Computed values

Q: What does PBEsol ΔSCF on r²SCAN+rVV10 geometries give for a surface Hf atom (bonded to 6 O, and to Cl of the adsorbate; 1.4 Å below the adsorbate-free surface's top heavy atom) beside intact adsorbed SiMe3Cl on clean monoclinic HfO2(-111) surface (adsorbed at a surface density of 0.76 × 10¹⁴ per cm²) (remark: its lab check passed, but had no case like this; its calibration, in a metal, may not carry over; at best metastable, as a reacted form is lower; less sure for a transition metal in a compound)?
A: The Hf 4f7/2 core-electron binding energy (CEBE) from the adsorbate-free substrate's vacuum level on a scale anchored to one measured line is 21.40 eV.

Task: estimate the r²SCAN ΔSCF on r²SCAN+rVV10 geometries result for a Hf atom (in C8H22HfN3; bonded to 3 N, and to 2 O of the surface) of the adsorbed product of the step O-Hf(NEt2)3* + NH3 → O-Hf(NH2)(NEt2)2* + HNEt2 (earlier: Hf(NEt2)4 binds at O-H and loses NEt2 as HNEt2) on α-cristobalite SiO2(101) surface with 4.9 single silanol groups per nm² (adsorbed at a surface density of 0.61 × 10¹⁴ per cm²) (remark: its lab check passed, but had no case like this; its calibration, in a metal, may not carry over; the product may have lower forms; less sure for a transition metal in a compound).
Answer: Hf 4f7/2 core-electron binding energy (CEBE) from the adsorbate-free substrate's vacuum level on a scale anchored to one measured line 20.99 eV